We ran r2SCAN+rVV10 on AmP₂S₇Tl₂ in C2/m and found that its energy of formation is -0.80 eV per atom.
When Br₆MnSr₂ in P2₁/c is calculated with r2SCAN+U+rVV10, the energy of formation is -2.04 eV per atom.
We ran DFT-r2SCAN on Au₄ScZr in P4/mmm and found that its energy of formation is -0.77 eV per atom.
We ran DFT-r2SCAN on Co₃Gd₂Si₅ in Ibam and found that its energy of formation is -0.68 eV per atom.
We ran DFT-r2SCAN on AsCsF₆K₂ in P2₁/c and found that its energy of formation is -2.64 eV per atom.
We ran DFT-r2SCAN on Al₂IrPd in Fm-3m and found that its energy of formation is -0.91 eV per atom.
When La₂MgZn₆ in P-3m1 is calculated with DFT-r2SCAN, the energy of formation is -0.28 eV per atom.
When Cl₄HgSn in C2/c is calculated with r2SCAN+rVV10, the energy of formation is -1.01 eV per atom.
We ran DFT-r2SCAN on Al₄Co₂₅ in I-43m and found that its energy of formation is -0.07 eV per atom.
When AsNpO₅ in C2/c is calculated with DFT-r2SCAN, the energy of formation is -2.29 eV per atom.
When Fe₂Pt₃Rh₃ in Pmmm is calculated with DFT-r2SCAN, the energy of formation is -0.24 eV per atom.
We ran DFT-r2SCAN on Na3Ce2SmS6 in C2/m and found that its energy of formation is -2.10 eV per atom.